Task: estimate the PBEsol on HSE06 geometries result for the Nb–vacancy complex (Nb_Hf–V_O) in baddeleyite-type hafnium oxide (charge -1, spin 1, on the O site with 4 Hf at a mean 2.20 Å, about C1 symmetry, nucleus: Nb with 6 O at 2.12 to 2.26 Å, part of the defect and with the most spin) (remark: transition-metal guests' couplings missed their lab check; much of the isotropic part may be the PAW potential's error; the PAW potential put a test molecule's isotropic part far off; the orbital term is left out, and may be large).
Answer: ⁹³Nb Fermi contact hyperfine coupling a_iso -95.2 MHz

Task: estimate the r²SCAN with semicore states result for a Zn atom (bonded to 4 O at 1.91 to 1.98 Å) in amorphous In-Zn oxide (In:Zn = 2:1) (defect-free, quenched sample 4) (remark: such values missed their lab check; a learned potential made the glass).
Answer: QCC C_Q for Zn-67 -12.8 MHz

Task: estimate the PBEsol ΔSCF on r²SCAN+rVV10 geometries result for a C atom (bonded to 3 H and C) of intact adsorbed HNEtMe on clean Ir(111) surface (coverage = 0.98/nm2) (remark: not checked against measurements).
Answer: core-level C 1s binding-energy shift (relative to C bonded to 3 H and C in gaseous HNEtMe, after adding the adsorbate-free surface's work function) -0.60 eV

Task: estimate the r²SCAN ΔSCF result for an O atom (neighbours Zn at 2.00 Å (which has 3 O), In at 2.11 Å (6 O), In at 2.20 Å (6 O), Zn at 2.38 Å (4 O); 2.7 Å from the defect) at an O vacancy holding two H (charge 0; as two H on metals; the missing O was bonded to 2 In and 2 Zn; nearest metals In at 2.1 Å, Zn at 2.2 Å, Zn at 2.4 Å, In at 2.8 Å and Zn at 3.0 Å) in indium zinc oxide (amorphous, 1 In per 2 Zn) (remark: not checked against measurements; a learned potential made the glass; includes a lasting rearrangement of the glass).
Answer: O 1s core-level shift (CLS) from the mean O binding energy in the pristine film -0.36 eV

Q: What does DD-PBE0 on HSE06 geometries give for Ge on Si's site next to Mg on Si's site in alpha-quartz SiO2 (P3221) (charge -1, spin 1/2, about C1 symmetry, nucleus: Mg with 4 O at 1.83 to 1.97 Å, part of the defect, 1.97 Å from the atom with the most spin) (remark: HSE06, which gave the structure, may spread the hole too far)?
A: The ²⁵Mg quadrupolar coupling constant CQ is 18.2 MHz and the integrated spin magnetization in the atom's Voronoi volume is -0.010 electrons.

Task: estimate the ωB97M-V/SMD//B3LYP-D4 with no outer waters result for [Ba(C₃H₂O₄)(H₂O)₈] in aqueous solution (tricapped trigonal prismatic, singlet, ligand bound by 1 carboxyl O; ligand, in any protonation state: malonate).
Answer: WBI of the Ba–O bond to the ligand's carboxyl group 0.06 and highest Wiberg bond index (WBI) between Ba and a coordinated water molecule 0.04

Q: What does PBEsol on HSE06 geometries give for Pt on Ga's site in zinc-blende GaP (F-43m) (charge +1, spin 1, about Cs symmetry, nucleus: P with 4 Ga at 2.36 to 2.37 Å, 5.93 Å from the atom with the most spin, mean of 3 alike) (remark: the ground state is unsure)?
A: The integrated spin magnetization in the atom's Voronoi volume is 0.027 electrons.

Task: estimate the HSE06 on r²SCAN+rVV10 geometries result for ZrO₂:La,Mo (6.25 and 3.12 cat%, respectively) in the monoclinic P21/c phase (no applied stress, one SQS realization with cell contents Zr₂₉La₂MoO₆₄) (remark: not checked against measurements).
Answer: ΔE_HOMO relative to the polar Pca2_1 phase, aligned at the anions -0.02 eV and ΔEC relative to the polar Pca21 phase (aligned at the anions) -0.04 eV

Task: estimate the PBEsol result for the Cr monomer at an A step (square microfacet) on Ag(111) (remark: the same calculation in r2SCAN+rVV10 missed its lab check on metal adatoms).
Answer: step-foot adsorption energy, E_ads = E(slab+atom) − E(slab) − E(atom) -2.766 eV

Q: What does RPBE on r²SCAN geometries give for dissolved In in VN (P-6m2) (rich limits set by the pure elements or spontaneous vacancies, ignoring other compounds) (remark: not checked against measurements; a structure wasn't relaxed in its final electronic state)?
A: The activation energy for interstitial diffusion at equilibrium under V-rich conditions, referenced to the most stable site is 10.33 eV and the activation energy for interstitial diffusion at equilibrium under N-rich conditions, referenced to the most stable site is 12.27 eV.

Task: estimate the r2SCAN result for vacancy-mediated migration of Fe in cubic aluminum (Al) (Fm-3m) (replacing aluminum, with an aluminum-site vacancy as its partner).
Answer: magnetic moment of the iron atom in the minimum-energy configuration 2.34 μB, relaxation volume in the lowest-energy state -11.7 Å3 and d_min(Fe-Al) in the lowest-energy configuration 2.74 Å

Task: estimate the ωB97M-V/SMD//B3LYP-D4 result for the aqueous cleavage of the Si-Si bond of SiF3-SiF3 (a cluster model of silicon) by OH⁻ (3 further explicit waters, etchant at 1 mol/L, associative path) (remark: this method missed its lab check; the change with temperature is unreliable).
Answer: activation free energy at 80 °C (largest rise from the reactants or any earlier minimum) 45.6 kJ/mol and lg(k/s⁻¹) per bond from Eyring theory at 80 °C and c(etchant) = 1 mol/L 6.1